Computed values

An O atom (bonded to 3 In; 2.92 Å from the defect) at interstitial H (charge -1; as H on metal; nearest metals Ga at 1.6 Å, In at 2.3 Å, In at 2.9 Å, In at 3.5 Å and In at 3.6 Å) in non-crystalline In-Ga oxide of metal composition In:Ga = 2:1 was studied in r2SCAN (remark: not checked against measurements; a learned potential made the glass; usually not the lowest form at this charge; includes a lasting rearrangement of the glass; without the cell's charged background, about 0.2 eV higher per unit of positive charge; with the core hole its sign may differ), where its initial-state O 1s core-level binding energy shift relative to the O average in the defect-free film equals 0.08 eV and its initial-state chemical shift of the O 1s XPS binding energy from the same atom's defect-free value equals -0.05 eV.
An O atom (bonded to 2 In, 1 Ga and 1 Zn; 3.01 Å from the defect) at an O vacancy (charge 0; the missing O was bonded to 2 In and 2 Ga; nearest metals Ga at 1.6 Å, In at 1.8 Å, In at 2.5 Å, Ga at 2.8 Å and Zn at 2.9 Å) in amorphous In-Ga-Zn oxide (In:Ga:Zn = 2:3:1) was studied in r2SCAN (remark: not checked against measurements; a learned potential made the glass; with the core hole its sign may differ), where its initial-state O 1s core-level binding energy shift relative to the O average in the defect-free film equals 0.00 eV and its initial-state chemical shift of the O 1s XPS binding energy from the same atom's defect-free value equals 0.09 eV.
Within r2SCAN, an O atom (of a hydroxyl; neighbours Zn at 1.96 Å (which has 4 O), Ga at 2.12 Å (5 O), In at 2.52 Å (6 O); H at 0.961 Å; 0.96 Å from the defect) at interstitial H (charge -1; as a hydroxyl; nearest metals Ga at 2.4 Å, Zn at 2.4 Å, Ga at 2.5 Å, Ga at 2.5 Å and In at 2.8 Å) in a-In–Ga–Zn–O with cation ratio In:Ga:Zn = 1:4:1 (remark: not checked against measurements; a learned potential made the glass; metals trap two of the electrons, and in HSE06 such forms are almost never as stable as charge +1; without the cell's charged background, about 0.2 eV higher per unit of positive charge; with the core hole its sign may differ) is found to have an initial-state O 1s core-level binding energy shift relative to the O average in the defect-free film of -0.04 eV and an initial-state chemical shift of the O 1s XPS binding energy from the same atom's defect-free value of 0.23 eV.
An O atom (bonded to 1 Ga and 3 Zn; 2.89 Å from the defect) at interstitial H (charge -1; as H on metal; nearest metals Zn at 1.7 Å, Zn at 2.0 Å, Zn at 2.4 Å, Zn at 2.5 Å and Zn at 2.9 Å) in non-crystalline Ga-Zn oxide of metal composition Ga:Zn = 1:5 was studied in r2SCAN (remark: not checked against measurements; a learned potential made the glass; usually not the lowest form at this charge; without the cell's charged background, about 0.2 eV higher per unit of positive charge; with the core hole its sign may differ), where its initial-state O 1s core-level binding energy shift relative to the O average in the defect-free film equals 0.03 eV and its initial-state chemical shift of the O 1s XPS binding energy from the same atom's defect-free value equals -0.29 eV.
Within r2SCAN, an O atom (bonded to 4 Zn; 2.95 Å from the defect) at an O vacancy holding one H (charge -1; as H on metal; the missing O was bonded to 2 In and 2 Zn; nearest metals Zn at 1.9 Å, In at 1.9 Å, Zn at 2.1 Å, In at 2.4 Å and Zn at 2.7 Å) in non-crystalline In-Zn oxide of metal composition In:Zn = 1:3 (remark: not checked against measurements; a learned potential made the glass; it may ionize in a larger cell; metals trap two of the electrons, and in HSE06 such forms are almost never as stable as charge +1; without the cell's charged background, about 0.2 eV higher per unit of positive charge; with the core hole its sign may differ) is found to have an initial-state O 1s core-level binding energy shift relative to the O average in the defect-free film of -0.26 eV and an initial-state chemical shift of the O 1s XPS binding energy from the same atom's defect-free value of -0.10 eV.
An O atom (bonded to 3 Ga; 3.57 Å from the defect) at interstitial H (charge -1; as a hydroxyl; nearest metals Ga at 2.3 Å, Zn at 2.4 Å, Ga at 2.5 Å, Ga at 2.5 Å and Zn at 2.7 Å) in amorphous Ga-Zn oxide (Ga:Zn = 2:1) was studied in r2SCAN (remark: not checked against measurements; a learned potential made the glass; metals trap two of the electrons; includes a lasting rearrangement of the glass; without the cell's charged background, about 0.2 eV higher per unit of positive charge; with the core hole its sign may differ), where its initial-state O 1s core-level binding energy shift relative to the O average in the defect-free film equals 0.86 eV and its initial-state chemical shift of the O 1s XPS binding energy from the same atom's defect-free value equals 0.17 eV.
An O atom (bonded to 2 In and 2 Ga; to 1 In and 2 Ga without the defect; 3.25 Å from the defect) at an O vacancy with one H 6.8 Å away (charge +1; as H on metal; the missing O was bonded to 2 In, 1 Ga and 1 Zn; the metals nearest to the vacant site are Zn at 1.9 Å, In at 1.9 Å, Ga at 2.3 Å, In at 2.5 Å and In at 3.4 Å) in a-In–Ga–Zn–O with cation ratio In:Ga:Zn = 3:2:1 was studied in r2SCAN (remark: not checked against measurements; a learned potential made the glass; includes a lasting rearrangement of the glass; without the cell's charged background, about 0.2 eV higher per unit of positive charge; with the core hole its sign may differ), where its initial-state O 1s core-level binding energy shift relative to the O average in the defect-free film equals -0.05 eV and its initial-state chemical shift of the O 1s XPS binding energy from the same atom's defect-free value equals -0.05 eV.
Within r2SCAN, an O atom (bonded to 3 In and 1 Zn; 3.98 Å from the defect) at interstitial H (charge -1; as a hydroxyl; nearest metals Zn at 2.6 Å, In at 2.6 Å, In at 2.9 Å, In at 2.9 Å and In at 3.0 Å) in amorphous In-Ga-Zn oxide (In:Ga:Zn = 2:1:2) (remark: not checked against measurements; a learned potential made the glass; it may ionize in a larger cell; metals trap two of the electrons, and in HSE06 such forms are almost never as stable as charge +1; without the cell's charged background, about 0.2 eV higher per unit of positive charge; with the core hole its sign may differ) is found to have an initial-state O 1s core-level binding energy shift relative to the O average in the defect-free film of 0.13 eV and an initial-state chemical shift of the O 1s XPS binding energy from the same atom's defect-free value of 0.02 eV.
An O atom (bonded to 1 In and 2 Ga; 3.91 Å from the defect) at interstitial H (charge +1; as a hydroxyl; nearest metals Ga at 2.5 Å, In at 2.6 Å, Ga at 2.6 Å, Ga at 2.7 Å and In at 2.8 Å) in non-crystalline In-Ga oxide of metal composition In:Ga = 1:5 was studied in r2SCAN (remark: not checked against measurements; a learned potential made the glass; without the cell's charged background, about 0.2 eV higher per unit of positive charge; with the core hole its sign may differ), where its initial-state O 1s core-level binding energy shift relative to the O average in the defect-free film equals 0.29 eV and its initial-state chemical shift of the O 1s XPS binding energy from the same atom's defect-free value equals 0.07 eV.
Within r2SCAN, an O atom (bonded to 1 In and 3 Zn; 4.00 Å from the defect) at interstitial H (charge +1; as a hydroxyl; nearest metals Zn at 2.4 Å, Zn at 2.5 Å, Zn at 2.6 Å, Zn at 2.7 Å and In at 2.7 Å) in non-crystalline In-Zn oxide of metal composition In:Zn = 1:2 (remark: not checked against measurements; a learned potential made the glass; without the cell's charged background, about 0.2 eV higher per unit of positive charge; with the core hole its sign may differ) is found to have an initial-state O 1s core-level binding energy shift relative to the O average in the defect-free film of -0.02 eV and an initial-state chemical shift of the O 1s XPS binding energy from the same atom's defect-free value of -0.09 eV.
An O atom (bonded to 3 Ga; 3.02 Å from the defect) at interstitial H (charge -1; as H on metal; nearest metals Ga at 1.6 Å, Ga at 2.6 Å, Ga at 2.7 Å, Ga at 2.8 Å and Zn at 2.9 Å) in non-crystalline Ga-Zn oxide of metal composition Ga:Zn = 5:1 was studied in r2SCAN (remark: not checked against measurements; a learned potential made the glass; usually not the lowest form at this charge; without the cell's charged background, about 0.2 eV higher per unit of positive charge; with the core hole its sign may differ), where its initial-state O 1s core-level binding energy shift relative to the O average in the defect-free film equals -0.29 eV and its initial-state chemical shift of the O 1s XPS binding energy from the same atom's defect-free value equals -0.07 eV.
An O atom (bonded to 4 In; to 3 In without the defect; 3.10 Å from the defect) at an O vacancy (charge 0; the missing O was bonded to 2 In and 1 Ga; nearest metals Ga at 1.6 Å, In at 2.0 Å, In at 2.3 Å, In at 3.6 Å and In at 3.7 Å) in non-crystalline In-Ga oxide of metal composition In:Ga = 1:1 was studied in r2SCAN (remark: not checked against measurements; a learned potential made the glass; with the core hole its sign may differ), where its initial-state O 1s core-level binding energy shift relative to the O average in the defect-free film equals -0.25 eV and its initial-state chemical shift of the O 1s XPS binding energy from the same atom's defect-free value equals 0.04 eV.
Within r2SCAN, an O atom (bonded to 3 In; 3.15 Å from the defect) at an O vacancy (charge +2; the missing O was bonded to 3 In and 1 Ga; nearest metals Ga at 2.0 Å, In at 2.3 Å, In at 2.4 Å, In at 2.9 Å and In at 3.5 Å) in a-In–Ga–Zn–O with cation ratio In:Ga:Zn = 10:1:1 (remark: not checked against measurements; a learned potential made the glass; includes a lasting rearrangement of the glass; without the cell's charged background, about 0.2 eV higher per unit of positive charge; with the core hole its sign may differ) is found to have an initial-state O 1s core-level binding energy shift relative to the O average in the defect-free film of -0.07 eV and an initial-state chemical shift of the O 1s XPS binding energy from the same atom's defect-free value of -0.15 eV.
An O atom (bonded to 1 In and 3 Zn; 3.42 Å from the defect) at interstitial H (charge +1; as a hydroxyl; nearest metals Zn at 2.3 Å, Zn at 2.4 Å, Zn at 2.5 Å, Zn at 2.5 Å and Zn at 2.8 Å) in non-crystalline In-Zn oxide of metal composition In:Zn = 1:5 was studied in r2SCAN (remark: not checked against measurements; a learned potential made the glass; without the cell's charged background, about 0.2 eV higher per unit of positive charge; with the core hole its sign may differ), where its initial-state O 1s core-level binding energy shift relative to the O average in the defect-free film equals 0.05 eV and its initial-state chemical shift of the O 1s XPS binding energy from the same atom's defect-free value equals 0.09 eV.
Within r2SCAN, an O atom (bonded to 3 In; 2.85 Å from the defect) at an O vacancy holding two H (charge 0; as two H on metals; the missing O was bonded to 1 In and 2 Ga; nearest metals Ga at 2.0 Å, Ga at 2.2 Å, In at 2.7 Å, In at 3.4 Å and In at 3.6 Å) in a-In–Ga–Zn–O with cation ratio In:Ga:Zn = 3:1:1 (remark: not checked against measurements; a learned potential made the glass; with the core hole its sign may differ) is found to have an initial-state O 1s core-level binding energy shift relative to the O average in the defect-free film of -0.88 eV and an initial-state chemical shift of the O 1s XPS binding energy from the same atom's defect-free value of 0.05 eV.
An O atom (of a hydroxyl; neighbours Zn at 2.06 Å (which has 4 O), Zn at 2.07 Å (4 O), In at 2.27 Å (5 O); H at 0.967 Å; 0.97 Å from the defect) at an O vacancy holding two H (charge +2; as one H on metal and a hydroxyl; the missing O was bonded to 3 In and 1 Zn; nearest metals In at 2.1 Å, In at 2.1 Å, Zn at 2.5 Å, In at 2.6 Å and Zn at 3.2 Å) in amorphous In-Ga-Zn oxide (In:Ga:Zn = 2:1:3) was studied in r2SCAN (remark: not checked against measurements; a learned potential made the glass; without the cell's charged background, about 0.2 eV higher per unit of positive charge; with the core hole its sign may differ), where its initial-state O 1s core-level binding energy shift relative to the O average in the defect-free film equals 1.19 eV and its initial-state chemical shift of the O 1s XPS binding energy from the same atom's defect-free value equals 1.33 eV.
An O atom (bonded to 1 In, 1 Ga and 2 Zn; to 1 Ga and 2 Zn without the defect; 2.73 Å from the defect) at an O vacancy holding one H (charge +1; as H on metal; the missing O was bonded to 2 In and 2 Zn; nearest metals In at 1.9 Å, Zn at 2.0 Å, Zn at 2.4 Å, In at 2.6 Å and Ga at 3.5 Å) in a-In–Ga–Zn–O with cation ratio In:Ga:Zn = 5:1:3 was studied in r2SCAN (remark: not checked against measurements; a learned potential made the glass; without the cell's charged background, about 0.2 eV higher per unit of positive charge; with the core hole its sign may differ), where its initial-state O 1s core-level binding energy shift relative to the O average in the defect-free film equals 0.68 eV and its initial-state chemical shift of the O 1s XPS binding energy from the same atom's defect-free value equals 0.23 eV.
Within r2SCAN, an O atom (bonded to 2 In and 1 Ga; 2.78 Å from the defect) at interstitial H (charge +1; as a hydroxyl; nearest metals Ga at 2.4 Å, In at 2.8 Å, Ga at 2.8 Å, In at 3.0 Å and Ga at 3.1 Å) in amorphous In-Ga oxide (In:Ga = 1:2) (remark: not checked against measurements; a learned potential made the glass; without the cell's charged background, about 0.2 eV higher per unit of positive charge; with the core hole its sign may differ) is found to have an initial-state O 1s core-level binding energy shift relative to the O average in the defect-free film of -0.33 eV and an initial-state chemical shift of the O 1s XPS binding energy from the same atom's defect-free value of 0.28 eV.
Within r2SCAN, an O atom (bonded to 1 Ga and 2 Zn; 3.23 Å from the defect) at interstitial H (charge +1; as a hydroxyl; nearest metals Zn at 2.5 Å, Ga at 2.5 Å, Zn at 2.6 Å, Zn at 2.9 Å and Zn at 3.1 Å) in non-crystalline Ga-Zn oxide of metal composition Ga:Zn = 1:2 (remark: not checked against measurements; a learned potential made the glass; without the cell's charged background, about 0.2 eV higher per unit of positive charge; with the core hole its sign may differ) is found to have an initial-state O 1s core-level binding energy shift relative to the O average in the defect-free film of -0.47 eV and an initial-state chemical shift of the O 1s XPS binding energy from the same atom's defect-free value of 0.16 eV.
An O atom (bonded to 2 In and 2 Zn; 3.52 Å from the defect) at an O vacancy with one H 2.4 Å away (charge -1; as H on metal; the missing O was bonded to 1 In and 2 Zn; the metals nearest to the vacant site are Zn at 1.5 Å, Zn at 1.6 Å, In at 2.4 Å, Zn at 2.8 Å and Zn at 2.9 Å) in amorphous In-Ga-Zn oxide (In:Ga:Zn = 5:1:6) was studied in r2SCAN (remark: not checked against measurements; a learned potential made the glass; it may ionize in a larger cell; metals trap two of the electrons, and in HSE06 such forms are almost never as stable as charge +1; without the cell's charged background, about 0.2 eV higher per unit of positive charge; with the core hole its sign may differ), where its initial-state O 1s core-level binding energy shift relative to the O average in the defect-free film equals -0.27 eV and its initial-state chemical shift of the O 1s XPS binding energy from the same atom's defect-free value equals -0.32 eV.
Within r2SCAN, an O atom (bonded to 3 In; 2.90 Å from the defect) at interstitial H (charge -1; as H on metal; nearest metals In at 1.9 Å, In at 1.9 Å, In at 3.2 Å, In at 3.2 Å and In at 3.5 Å) in amorphous In-Zn oxide (In:Zn = 5:1) (remark: not checked against measurements; a learned potential made the glass; usually not the lowest form at this charge; includes a lasting rearrangement of the glass; without the cell's charged background, about 0.2 eV higher per unit of positive charge; with the core hole its sign may differ) is found to have an initial-state O 1s core-level binding energy shift relative to the O average in the defect-free film of -0.17 eV and an initial-state chemical shift of the O 1s XPS binding energy from the same atom's defect-free value of 0.19 eV.
Within r2SCAN, an O atom (bonded to 2 In and 1 Ga; 2.80 Å from the defect) at an O vacancy with one H 4.1 Å away (charge -1; as H on metal; the missing O was bonded to 2 Ga and 1 Zn; the metals nearest to the vacant site are In at 2.0 Å, In at 2.1 Å, In at 2.4 Å, Ga at 2.8 Å and Ga at 3.5 Å) in amorphous-phase InGaZnO4 (remark: not checked against measurements; a learned potential made the glass; it may ionize in a larger cell; metals trap two of the electrons, and in HSE06 such forms are almost never as stable as charge +1; without the cell's charged background, about 0.2 eV higher per unit of positive charge; with the core hole its sign may differ) is found to have an initial-state O 1s core-level binding energy shift relative to the O average in the defect-free film of -0.32 eV and an initial-state chemical shift of the O 1s XPS binding energy from the same atom's defect-free value of -0.25 eV.
An O atom (bonded to 2 In and 1 Zn; 3.72 Å from the defect) at interstitial H (charge -1; as a hydroxyl; nearest metals Zn at 2.5 Å, Zn at 2.6 Å, Zn at 2.6 Å, In at 2.7 Å and In at 2.8 Å) in amorphous In-Zn oxide (In:Zn = 2:1) was studied in r2SCAN (remark: not checked against measurements; a learned potential made the glass; it may ionize in a larger cell; metals trap two of the electrons, and in HSE06 such forms are almost never as stable as charge +1; without the cell's charged background, about 0.2 eV higher per unit of positive charge; with the core hole its sign may differ), where its initial-state O 1s core-level binding energy shift relative to the O average in the defect-free film equals -0.35 eV and its initial-state chemical shift of the O 1s XPS binding energy from the same atom's defect-free value equals -0.04 eV.
An O atom (neighbours Ga at 1.81 Å (which has 4 O), Ga at 1.89 Å (4 O), Zn at 1.95 Å (4 O); 3.24 Å from the defect) at an O vacancy with one H 2.4 Å away (charge -1; as H on metal; the missing O was bonded to 1 In, 1 Ga and 2 Zn; the metals nearest to the vacant site are Zn at 1.5 Å, Zn at 1.6 Å, In at 2.0 Å, Ga at 3.0 Å and Ga at 3.6 Å) in a-In–Ga–Zn–O with cation ratio In:Ga:Zn = 1:1:2 was studied in r2SCAN (remark: not checked against measurements; a learned potential made the glass; it may ionize in a larger cell; metals trap two of the electrons, and in HSE06 such forms are almost never as stable as charge +1; includes a lasting rearrangement of the glass; without the cell's charged background, about 0.2 eV higher per unit of positive charge; with the core hole its sign may differ), where its initial-state O 1s core-level binding energy shift relative to the O average in the defect-free film equals -0.04 eV and its initial-state chemical shift of the O 1s XPS binding energy from the same atom's defect-free value equals -0.58 eV.
An O atom (bonded to 1 Ga and 2 Zn; 2.52 Å from the defect) at an O vacancy holding two H (charge +2; as one H on metal and a hydroxyl; the missing O was bonded to 2 Ga and 1 Zn; nearest metals Zn at 1.7 Å, Ga at 1.8 Å, Ga at 3.0 Å, Ga at 3.1 Å and Ga at 3.6 Å) in non-crystalline Ga-Zn oxide of metal composition Ga:Zn = 1:1 was studied in r2SCAN (remark: not checked against measurements; a learned potential made the glass; includes a lasting rearrangement of the glass; without the cell's charged background, about 0.2 eV higher per unit of positive charge; with the core hole its sign may differ), where its initial-state O 1s core-level binding energy shift relative to the O average in the defect-free film equals -0.26 eV and its initial-state chemical shift of the O 1s XPS binding energy from the same atom's defect-free value equals -0.02 eV.
Within r2SCAN, an O atom (bonded to 1 In, 1 Ga and 1 Zn; 2.84 Å from the defect) at an O vacancy holding one H (charge -1; as H on metal; the missing O was bonded to 2 Ga and 1 Zn; nearest metals Ga at 1.5 Å, Ga at 1.7 Å, Zn at 2.3 Å, Ga at 3.2 Å and Ga at 3.3 Å) in a-In–Ga–Zn–O with cation ratio In:Ga:Zn = 1:3:2 (remark: not checked against measurements; a learned potential made the glass; metals trap two of the electrons, and in HSE06 such forms are almost never as stable as charge +1; without the cell's charged background, about 0.2 eV higher per unit of positive charge; with the core hole its sign may differ) is found to have an initial-state O 1s core-level binding energy shift relative to the O average in the defect-free film of -0.31 eV and an initial-state chemical shift of the O 1s XPS binding energy from the same atom's defect-free value of -0.26 eV.
Within r2SCAN, an O atom (bonded to 2 In and 2 Zn; 3.30 Å from the defect) at an O vacancy with one H 4.1 Å away (charge -1; as H on metal; the missing O was bonded to 2 In and 2 Zn; the metals nearest to the vacant site are Zn at 1.6 Å, In at 1.8 Å, In at 2.5 Å, In at 3.1 Å and Zn at 3.3 Å) in amorphous In-Zn oxide (In:Zn = 1:1) (remark: not checked against measurements; a learned potential made the glass; metals trap two of the electrons, and in HSE06 such forms are almost never as stable as charge +1; without the cell's charged background, about 0.2 eV higher per unit of positive charge; with the core hole its sign may differ) is found to have an initial-state O 1s core-level binding energy shift relative to the O average in the defect-free film of -0.09 eV and an initial-state chemical shift of the O 1s XPS binding energy from the same atom's defect-free value of 0.12 eV.
An O atom (bonded to 3 Ga; 2.62 Å from the defect) at an O vacancy (charge 0; the missing O was bonded to 3 Ga; nearest metals Ga at 1.4 Å, Ga at 1.5 Å, Ga at 2.3 Å, Ga at 3.3 Å and Ga at 3.3 Å) in amorphous-phase Ga2O3 was studied in r2SCAN (remark: not checked against measurements; a learned potential made the glass; with the core hole its sign may differ), where its initial-state O 1s core-level binding energy shift relative to the O average in the defect-free film equals 0.10 eV and its initial-state chemical shift of the O 1s XPS binding energy from the same atom's defect-free value equals -0.11 eV.
Within r2SCAN, an O atom (bonded to 2 Ga and 1 Zn; 2.87 Å from the defect) at an O vacancy holding one H (charge +1; as H on metal; the missing O was bonded to 1 Ga and 3 Zn; nearest metals Zn at 1.7 Å, Zn at 2.1 Å, Ga at 2.7 Å, Zn at 2.7 Å and Ga at 3.5 Å) in amorphous In-Ga-Zn oxide (In:Ga:Zn = 1:3:6) (remark: not checked against measurements; a learned potential made the glass; without the cell's charged background, about 0.2 eV higher per unit of positive charge; with the core hole its sign may differ) is found to have an initial-state O 1s core-level binding energy shift relative to the O average in the defect-free film of 0.08 eV and an initial-state chemical shift of the O 1s XPS binding energy from the same atom's defect-free value of -0.03 eV.
An O atom (bonded to 3 In; 3.14 Å from the defect) at interstitial H (charge -1; as a hydroxyl; nearest metals Zn at 2.3 Å, In at 2.6 Å, In at 2.6 Å, Zn at 2.9 Å and In at 3.0 Å) in a-In–Ga–Zn–O with cation ratio In:Ga:Zn = 4:1:1 was studied in r2SCAN (remark: not checked against measurements; a learned potential made the glass; it may ionize in a larger cell; metals trap two of the electrons, and in HSE06 such forms are almost never as stable as charge +1; without the cell's charged background, about 0.2 eV higher per unit of positive charge; with the core hole its sign may differ), where its initial-state O 1s core-level binding energy shift relative to the O average in the defect-free film equals -0.12 eV and its initial-state chemical shift of the O 1s XPS binding energy from the same atom's defect-free value equals -0.04 eV.
An O atom (bonded to 4 In; 2.93 Å from the defect) at an O vacancy holding one H (charge +1; as H on metal; the missing O was bonded to 3 In and 1 Ga; nearest metals Ga at 1.9 Å, In at 2.2 Å, In at 2.3 Å, In at 2.7 Å and Zn at 3.0 Å) in a-In–Ga–Zn–O with cation ratio In:Ga:Zn = 3:1:2 was studied in r2SCAN (remark: not checked against measurements; a learned potential made the glass; without the cell's charged background, about 0.2 eV higher per unit of positive charge; with the core hole its sign may differ), where its initial-state O 1s core-level binding energy shift relative to the O average in the defect-free film equals -0.07 eV and its initial-state chemical shift of the O 1s XPS binding energy from the same atom's defect-free value equals -0.04 eV.
Within r2SCAN, an O atom (neighbours In at 2.14 Å (which has 5 O), In at 2.21 Å (5 O), In at 2.27 Å (5 O), In at 2.31 Å (6 O)) in amorphous In-Ga oxide (In:Ga = 3:1) (defect-free, quenched sample 6) (remark: not checked against measurements; a learned potential made the glass) is found to have an initial-state O 1s core-level binding energy shift relative to the O average in the defect-free film of 0.07 eV.